Simulation summary

We ran HSE06 hybrid DFT on the Si_Al–Y_Al pair in wurtzite aluminium nitride (No. 186) (q = 0, S = 1/2, approximately C1 symmetry) and found that its total spin-up minus spin-down population of the Al atoms is 0.23 electrons, its total spin-up minus spin-down population of the N atoms is 0.35 electrons, its total spin-up minus spin-down population of the Si atoms is 0.24 electrons and its total spin-up minus spin-down population of the Y atoms is 0.19 electrons. When the gas-phase dissociation GeMe3(dmp) → GeMe3 + dmp (dmp: 3-dimethylaminopropyl) is calculated with B2GP-PLYP-D3(BJ)//ωB97X-D3(BJ) (remark: not checked against measurements), the D_0 is 3.33 eV. When Cl migration by the interstitial mechanism in TaN (P-6m2) (at rest Cl takes a site of N and pushes that atom out) is calculated with PBEsol on rescaled r²SCAN geometries (remark: not checked against measurements; the small cell strains the interstitial, raising its energy; the small cell strains the saddle, raising its energy; a lower path may have been missed; reaching this path from the most stable site may cost more), the classical migration barrier in the [001] direction (no zero-point correction) is 3.55 eV and the ZPE-corrected migration barrier in the [001] direction (ZPE from r2SCAN) is 3.53 eV. We ran r2SCAN meta-GGA on the Se_Si–Te_Si pair in diamond cubic elemental silicon (No. 227) (M_tot = 1 μ_B at q = +1, M_tot = 0 μ_B at q = 0) (remark: depends on the cell's size; this method missed its lab check) and found that its transition level ε(0/+1) measured from the VBM is 0.70 eV and its transition level ε(0/+1) measured down from the CBM is 0.07 eV. We ran harmonic transition-state theory on RPBE//rev-vdW-DF2 on the elementary step acac* + HCOOH* -> Hacac* + HCOO* on the Pt(111) surface (Hacac: acetylacetone (enol), acac: acetylacetonate) and found that its log10 of the forward rate constant in site⁻¹ s⁻¹ at 200 °C and unit coverages is 11.5, its log10 of the forward rate constant in site⁻¹ s⁻¹ at 300 °C and unit coverages is 11.6, its log10 of the forward rate constant in site⁻¹ s⁻¹ at 400 °C and unit coverages is 11.7 and its log10 of the reverse rate constant in s⁻¹ at 300 °C, per site at unit coverages is 11.4. When an O atom (bonded to 4 Zn; 3.82 Å from the defect) at interstitial H (charge -1; as a hydroxyl; nearest metals Zn at 2.3 Å, Zn at 2.3 Å, Zn at 2.4 Å, Zn at 2.6 Å and Zn at 2.9 Å) in amorphous Ga-Zn oxide (Ga:Zn = 1:5) is calculated with r2SCAN meta-GGA (remark: not checked against measurements; a learned potential made the glass; it may ionize in a larger cell; metals trap two of the electrons, and in HSE06 such forms are almost never as stable as charge +1; includes a lasting rearrangement of the glass; without the cell's charged background, about 0.2 eV higher per unit of positive charge; with the core hole its sign may differ), the initial-state O 1s core-level binding energy shift relative to the O average in the defect-free film is -0.21 eV and the ΔEB(O 1s, initial state) with respect to the same site in the defect-free cell is -0.11 eV. We ran r²SCAN+rVV10 on the reaction GaI3* → GaI3(g) at the added Ga atom (originally bonded to 6 F) on GaF3 (01-12) with one GaF3 unit added (surface area of 2.01 nm² per cell) (remark: not checked against measurements; a state may be metastable) and found that its ΔE_des of the etch product is 2.04 eV. When an O atom (bonded to 1 In, 1 Ga and 1 Zn at 1.82 to 2.13 Å) in amorphous oxide with a metal composition of In:Ga:Zn = 3:2:1 (defect-free, melt-quenched sample 8) is calculated with HSE06 on r²SCAN geometries (remark: such values missed their lab check; a learned potential made the glass), the electric quadrupole coupling constant C_Q of the O-17 nucleus is 3.40 MHz.